Computed values

the (001) CdHfF6 surface (Fm-3m) (t_film = 4.2 Å) was studied in GGA-PBEsol, where its surface energy equals 0.3 J/m².

Within GGA-PBEsol, AgCdInS3 (Cm) is found to have an energy of formation of -0.5 eV per atom.

Neutral boron in an interstitial position (B_i) in CaMg2Cu2 (C2/m) (pure-element reservoirs, 45-atom supercell) was studied in r²SCAN, where its defect formation energy equals 1.3 eV.

the (001) Sc3SeS2 surface (Immm) (t_film = 16.7 Å) was studied in SevenNet-0 (machine-learned potential), where its surface energy equals 1.0 J/m².

A neutral Fe vacancy in FePtCu2 (I-4m2) (32-atom cell) was studied in r²SCAN, where its density of states within about 0.4 eV of the Fermi level equals 0.502 states/eV per atom, its spin polarisation near the Fermi level equals -50.07 %, its net spin moment of the cell equals 26.06 μB and its largest spin moment on one atom equals 3.373 μB.

the (001) Zr2RhNi6 surface (C2/m) (t_film = 12.0 Å) was studied in GGA-PBEsol, where its work function equals 4.9 eV.

Within LDA, the (110) Pd8AgGa2 surface (C2/m) (t_film = 7.6 Å) is found to have a work function of 4.9 eV.

A neutral missing iridium atom (v_Ir) (8-fold site) in Hf4FeIr3 (I4/mmm) (cell size N_atoms = 32) was studied in PBEsol+DMFT, where its largest lasting moment of a d shell in the paramagnet equals 1.333 μB and its largest instantaneous moment of a d shell equals 2.014 μB.